First-principles data

Formula  Symmetry  System  Theory  Remark  Result
Cr<sub>2</sub>Mg<sub>2</sub>O<sub>7</sub>  C2/m, #12  (110) face, film thickness 14.8 Å  r2SCAN meta-GGA  -  VBM depth below vacuum 5.2 eV
Ti<sub>2</sub>HfN<sub>3</sub>  P-1, #2  neutral H<sub>i</sub>, 24-atom host supercell, chemical potentials taken from the elemental phases  BEEF-vdW  doubtful: it includes the strain energy of another functional's geometry  formation enthalpy 2.2 eV
Cu<sub>2</sub>GeS<sub>3</sub>  Cm, #8  -  r2SCAN meta-GGA  -  DOS within ~0.4 eV of E<sub>F</sub> 0.109 states/eV per atom
cadmoselite (CdSe)  -  Re<sub>Cd</sub>, site fraction 1/18  HSE06 hybrid DFT  doubtful: it includes the strain energy of another functional's geometry  ΔE<sub>sub</sub> 4.9 eV